Computed values

Formula  Symmetry  Theory  Result
BaMg5Ge2  Immm  r2SCAN  density 3.46 g/cm³; energy above competing phases 27 meV/atom; cohesive energy 2.65 eV/atom; states at Fermi level 0.23 per eV per atom
Be16Ge15CAs32  P-4  r2SCANh  density 4.90 g/cm³; energy above competing phases 46 meV/atom
C4HfUZr2  R3m  r2SCAN  density 9.90 g/cm³; energy above competing phases 14 meV/atom; cohesive energy 7.54 eV/atom; states at Fermi level 0.38 per eV per atom
Ba6Mn5O16  Cmce  r2SCAN+rVV10  density 6.09 g/cm³; energy above competing phases 0 meV/atom; cohesive energy 5.55 eV/atom
AlPdTi  P6_3/mmc  r2SCAN+rVV10  density 6.60 g/cm³; energy above competing phases -18 meV/atom; cohesive energy 5.05 eV/atom; states at Fermi level 0.64 per eV per atom
HgK2S4Sn  I-42m  r2SCAN+rVV10  density 4.35 g/cm³; energy above competing phases -15 meV/atom; cohesive energy 3.20 eV/atom
AcTe  Fm-3m  r2SCANh  density 7.85 g/cm³; energy above competing phases -84 meV/atom
RuSiTa  Ima2  r2SCAN  density 11.82 g/cm³; energy above competing phases 28 meV/atom; cohesive energy 6.99 eV/atom; states at Fermi level 0.58 per eV per atom
Sb3Te3Y10  P-62m  r2SCAN+rVV10  density 6.26 g/cm³; energy above competing phases 39 meV/atom; cohesive energy 4.83 eV/atom; states at Fermi level 0.47 per eV per atom
ErFeRu  Imma  r2SCAN+rVV10  density 10.81 g/cm³; energy above competing phases 14 meV/atom; states at Fermi level 0.79 per eV per atom
Bi2SnSr2  Immm  r2SCAN  density 6.79 g/cm³; energy above competing phases 54 meV/atom; cohesive energy 3.04 eV/atom; states at Fermi level 0.38 per eV per atom
Ba2Nb5O9  P4/mmm  PBEsol  density 6.99 g/cm³; energy above competing phases -6 meV/atom; states at Fermi level 0.17 per eV per atom
Cr3MnV6  P2_1/m  r2SCAN  density 6.75 g/cm³; energy above competing phases 23 meV/atom; cohesive energy 4.19 eV/atom; states at Fermi level 0.74 per eV per atom
GaRhSc2  Fm-3m  r2SCAN  density 6.17 g/cm³; energy above competing phases 61 meV/atom; cohesive energy 4.90 eV/atom; states at Fermi level 0.50 per eV per atom
HoSbTe3  R-3m  r2SCAN+rVV10  density 6.62 g/cm³; energy above competing phases 45 meV/atom
AgAlSSe  Cc  r2SCAN  density 4.48 g/cm³; energy above competing phases 4 meV/atom; cohesive energy 3.81 eV/atom